Relaxed structures from a DFT study of Si on Hf's site next to Ta on Hf's site in HfO2 (P21/c)

They can include metastable forms, forms that only their symmetry keeps from distorting, and reference structures, such as a clean host or a free molecule. Many lattices were held, and may come from another functional. Learned potentials proposed many of the starting structures, and made any amorphous part.

A supercell with the defect (46 Hf, 96 O, 1 Si and 1 Ta atoms, net moment 1 μB), relaxed in HSE06:
144
Lattice="-4.2489 10.3633 -5.2169 4.2489 10.3633 5.2169 11.0918 -5.1816 -5.2374" pbc="T T T"
Hf 7.733 5.397 -8.924
O 6.164 6.511 -7.932
O 6.644 3.846 -7.715
O 6.649 9.029 -7.733
O 8.49 0.872 -7.051
O 8.498 6.077 -7.06
O 8.496 11.251 -7.067
O 3.364 6.041 -7.026
Hf 5.091 10.153 -6.765
Hf 5.072 4.945 -6.741
Hf 7.308 2.366 -6.325
Hf 2.2 7.536 -6.303
Hf 7.304 7.557 -6.317
O 9.02 -1.715 -6.02
O 3.881 3.444 -5.993
O 9.011 3.47 -6.033
O -1.192 8.665 -6.036
O 3.896 8.663 -6.013
O 9.014 8.659 -6.029
O 10.865 1.257 -5.359
O 10.848 6.44 -5.353
O 5.752 11.629 -5.361
O 10.859 11.615 -5.36
O 10.853 -3.929 -5.296
O 5.735 1.263 -5.344
O 0.634 6.424 -5.338
O 5.734 6.437 -5.336
O 0.639 11.607 -5.331
O 6.211 3.925 -5.106
O 1.127 9.101 -5.09
O 6.215 9.106 -5.12
O -2.142 12.026 -4.478
O 8.05 1.711 -4.439
O 2.94 6.907 -4.424
O 8.049 6.9 -4.436
O 2.938 12.075 -4.424
O 8.061 12.078 -4.447
Hf 9.763 2.811 -4.151
Hf 4.652 7.988 -4.151
Hf 9.769 7.99 -4.156
Hf 4.653 13.165 -4.153
Hf 9.772 13.18 -4.163
Hf 9.764 -2.383 -4.141
Hf 4.676 2.829 -4.139
Hf -0.47 7.985 -4.133
Hf -0.467 13.165 -4.148
Hf 6.877 0.221 -3.708
Hf 12.008 0.239 -3.724
Hf 1.753 5.39 -3.697
Hf 6.877 5.412 -3.691
Hf 11.982 5.4 -3.704
Hf 1.774 10.576 -3.673
Hf 6.884 10.586 -3.727
Hf 12.005 10.57 -3.717
Hf 6.875 15.755 -3.702
O 8.579 -0.879 -3.413
O 3.479 4.307 -3.415
O 8.581 4.307 -3.421
O -1.637 9.481 -3.401
O 8.584 9.481 -3.417
O 3.486 14.681 -3.431
O 8.578 14.654 -3.397
O 3.502 9.5 -3.347
O 10.428 1.333 -2.753
O 5.291 11.648 -2.767
O 5.316 1.344 -2.726
O 0.196 6.528 -2.726
O 5.315 6.547 -2.73
O 10.402 6.518 -2.737
O 0.23 11.693 -2.721
O 10.432 11.693 -2.746
O 5.315 16.873 -2.737
O 5.768 -1.343 -2.49
O 10.886 3.846 -2.515
O 0.71 3.901 -2.491
O 5.784 3.857 -2.504
O 0.672 9.035 -2.496
O 10.901 9.028 -2.513
O 5.758 9.08 -2.509
O 0.671 14.201 -2.506
O 5.776 14.174 -2.504
O 2.556 0.91 -1.919
O 7.616 0.873 -1.822
O 7.608 6.048 -1.806
O 12.702 6.044 -1.821
O 2.526 6.095 -1.83
O 2.553 11.208 -1.799
O 7.617 11.246 -1.837
O 2.511 16.422 -1.824
Hf 4.295 -0.233 -1.473
Hf -0.892 4.959 -1.534
Hf 4.212 4.968 -1.525
Hf 9.328 4.974 -1.542
Hf -0.895 10.146 -1.524
Ta 4.24 10.133 -1.494
Hf 9.332 10.15 -1.547
Hf -0.885 15.327 -1.538
Hf 4.205 15.313 -1.53
Hf 1.276 2.393 -1.088
Hf 6.449 2.383 -1.09
Hf 11.577 2.391 -1.107
Hf 1.326 7.564 -1.084
Hf 6.419 7.586 -1.086
Hf 11.563 7.552 -1.102
Hf 1.34 12.739 -1.076
Hf 6.396 12.704 -1.108
Hf 1.314 17.917 -1.101
O 3.037 3.469 -0.808
O 8.16 3.458 -0.813
O 13.266 3.487 -0.801
O 8.158 8.648 -0.812
O 2.988 8.775 -0.818
O 3.018 13.846 -0.807
O 4.732 11.65 -0.319
O 4.883 6.422 -0.121
O 9.971 6.456 -0.12
O 5.251 9.07 -0.074
O 0.243 3.917 0.111
O 5.352 3.909 0.105
O 10.463 3.938 0.101
O 0.224 9.107 0.114
O 10.463 9.114 0.106
O 0.244 14.283 0.107
O 5.357 14.255 0.115
O 0.253 19.471 0.134
O 2.102 6.918 0.773
O 12.289 6.896 0.794
O 7.158 6.958 0.817
O 7.164 12.029 0.817
O 2.059 12.083 0.798
O 2.082 17.257 0.799
Hf 3.834 8.05 1.097
Hf 8.906 7.976 1.054
Hf 3.809 13.112 1.098
Hf 6.003 5.399 1.514
Si 6.562 10.746 1.705
O 2.597 4.283 1.805
O 2.59 9.498 1.804
O 7.787 9.607 1.775
O 2.625 14.648 1.812
O 4.443 6.476 2.47
O 4.332 11.814 2.619
O 4.831 8.931 2.769
Hf 3.398 10.166 3.652
